Computed values

At the HSE06 hybrid DFT level, NaO3 (sodium ozonide) (P21) (under an applied pressure of 5 GPa) (remark: doubtful: the cell's symmetry or starting geometry may have kept it from a lower structure) shows a density of states within about 0.2 eV of the Fermi energy of 0.499 states/eV per atom.
At the DFT-LDA level, CdSr4 (Pm-3m) shows a density of states within about 0.2 eV of the Fermi energy of 1.472 states/eV per atom.